| Formula | Symmetry | Case | Theory | Remark | Result |
|---|---|---|---|---|---|
| amorphous SiO2 with 4.1 OH per nm² | - | etch step (*O)2Si(OH)2 + HF(g) → (*O)SiF(OH)2 + *OH (HF breaking the Si-O back bond; once the site has reacted with 1 H2O), at the Si that starts bonded to O at 1.61, O at 1.63, O at 1.63 and O at 1.63 Å, whose 1.63 Å bond breaks, 1.45 nm² cell | r2SCAN+rVV10 | this method missed its lab check on barriers; one patch of a glass that a learned potential made; one site of one small amorphous model; the surface is metastable, as it has a lower form | intrinsic activation barrier (referenced to the adsorbed reactants) 1.28 eV; relative TS energy (separated reactants = 0) 0.63 eV; ΔE‡_rev 1.07 eV |
| α-Al₂O₃ | R-3c | Fe replacing Al, global-minimum configuration found for each charge state | HSE06 hybrid DFT | the supercell may bias an open shell's anisotropy; not checked against measurements | ε(0/-1) − E_VBM at ΔV/V = -1.5% (hydrostatic) 4.297 eV; ε(0/-1) − E_VBM at ΔV/V = +1.5% (hydrostatic) 4.170 eV; (0/-1) charge transition level above the VBM at -2% biaxial strain in the (001) plane 4.307 eV; (0/-1) charge transition level above the VBM at +2% biaxial strain in the (001) plane 3.921 eV; (0/-1) charge transition level above the VBM at -1% strain under uniaxial stress along [100], most favorable defect orientation 4.238 eV; (0/-1) charge transition level above the VBM at +1% strain under uniaxial stress along [100], most favorable defect orientation 4.173 eV |
| InMgY | P-62m | after r2SCAN structural relaxation | HSE06 + Boltzmann transport with a constant mean free path | the same calculation in r2SCAN missed its lab check; the mean Hall coefficient's sign depends on the scattering that is assumed; so anisotropic that a polycrystal's value can lie far from the mean | normal Hall coefficient at 295 K (low field along a, negative for n-type conduction) -41.3 ×10⁻¹⁰ m³/C; initial slope dρ_H/dB of the ordinary Hall resistivity at 295 K for B ∥ c (negative if electron-like) 48.6 ×10⁻¹⁰ m³/C; direction-averaged ordinary low-field Hall coefficient RH at 295 K (negative for electrons) -11.3 ×10⁻¹⁰ m³/C |
| bare Mo(110) | - | reaction [C4H9O3P]H* + MoOCl4 → [C4H9O3P]MoOCl3* + HCl at a full inhibitor layer of butylphosphonic acid (bound by BuPO3H2 → PC4H10O3* + ½ H2; 5.9 per nm²), less one molecule per cell,, 1.54 nm² cell, gas at 10 Pa | transition-state theory on optB88-vdW//r2SCAN+rVV10 | not checked against measurements; each molecule is taken to wait as the bound ion; from a constrained structure, not a true saddle; its electronic state is in doubt; the adsorbed precursor is ionized, so this holds only at about one per cell; the reference layer relaxed to a lower form; with estimated vibrations | lg(k/s⁻¹) for the reaction starting from the adsorbed state, 400 °C -13.5 |
| Co₂Si₂Zr | I4/mmm | - | DFT (PBEsol) | not checked against measurements | combined area of the spin-up and spin-down Fermi surfaces 25.1 Å⁻²; mean Fermi velocity vF 4.85 ×10⁵ m/s; DOS at EF 0.461 states/(eV atom) |
| Si0.5Ge0.5(100)-(2×1), with one F on each dimer atom | - | etch step (*Ge)(*Si)SiF2 + HF(g) → (*Si)SiF3 + *GeH (HF breaking the Si-Ge back bond; once the site has reacted with 1 F2), at a site where one Si atom starts bonded to F at 1.59, F at 1.59, Si at 2.34, Ge at 2.38 Å, 1.22 nm² cell | transition-state theory on HSE06-D3(BJ)//r2SCAN+rVV10 | r2SCAN+rVV10 missed its lab check on barriers; one random arrangement of the alloy | log10 of the rate in s⁻¹ at which a free site reacts over the barrier with the gas at 1 Torr, 25 °C -16.0; log10 of the rate in s⁻¹ at which a free site reacts over the barrier with the gas at 1 Torr, 250 °C -8.2; log10 of the rate in s⁻¹ at which a free site reacts over the barrier with the gas at 1 Torr, 600 °C -3.9; common logarithm of the elementary-step rate constant in s⁻¹ at 25 °C, referenced to the adsorbed state -12.4; common logarithm of the elementary-step rate constant in s⁻¹ at 250 °C, referenced to the adsorbed state -2.0; common logarithm of the elementary-step rate constant in s⁻¹ at 600 °C, referenced to the adsorbed state 3.6 |
| face-centered cubic Ir | - | F interstitial defect, in the lowest-lying minimum on its diffusion path | RPBE | the same calculation in PBEsol missed its lab check | diagonal component of the isotropic elastic dipole tensor, P11 = P22 = P33 (positive for lattice expansion) 31.4 eV |
| the reaction P2* → 2 P* on Si-terminated tetragonal WSi2(112) | - | - | optB88-vdW//rev-vdW-DF2 | not checked against measurements; the surface itself rearranges | reaction energy with each species adsorbed separately -0.32 eV |
| the gas-phase ion-pair formation e⁻ + Al(O2CH)3 → Al(O2CH)2⁺ + O2CH⁻ + e⁻ | - | - | ωB97M-V//ωB97X-D3(BJ) | not checked against measurements | Eth (thermochemical, 0 K) 8.62 eV |
| InGaZnO₄ (amorphous) | - | In atom (with a share of the trapped electrons; neighbours O at 2.12, 2.18, 2.26 and 2.31 Å; nearest metal In at 2.84 Å; 2.08 Å from the defect) at an O vacancy (charge 0; the missing O was bonded to 2 In, 1 Ga and 1 Zn; nearest metals In at 2.0 Å, In at 2.1 Å, Ga at 2.4 Å, Zn at 2.4 Å and In at 3.2 Å) | HSE06 on r2SCAN geometries | such values missed their lab check, which had only other elements; a learned potential made the glass | ¹¹⁵In C_Q -318 MHz; η (EFG) 0.81 |
| polar orthorhombic (Pca21) HfO2 with Sn on 6.25% of the cation sites | - | (111) film at -2% biaxial strain, one quasi-random Hf30Sn2O64 cell | r2SCAN+rVV10 | - | ⟨Z*⟩ of Sn 4.57 e; ⟨Z*⟩ of Hf 5.20 e; ⟨Z*⟩ of O -2.58 e |
| amorphous 2:1:1 indium-gallium-zinc oxide | - | In atom (neighbours O at 2.02, 2.07, 2.10 and 2.56 Å; nearest metal Zn at 2.97 Å; 1.99 Å from the defect) with the most spin in its sphere at an O vacancy (charge +1; the missing O was bonded to 3 In and 1 Zn; nearest metals Zn at 1.9 Å, In at 2.0 Å, In at 2.4 Å, In at 2.7 Å and Zn at 3.5 Å) | r2SCAN meta-GGA | not checked against measurements; a learned potential made the glass; this method's Ga and In couplings were 30 to 70% too small in two measured radicals; the isotropic part lacks core polarization; this form is never the stable one in HSE06 | isotropic hyperfine parameter a for In-115 2071 MHz; principal value of A(¹¹⁵In) with the smallest magnitude 1992 MHz; A_mid(¹¹⁵In) (hyperfine principal value of intermediate magnitude) 1992 MHz; ¹¹⁵In A-tensor principal value (largest by absolute value) 2229 MHz |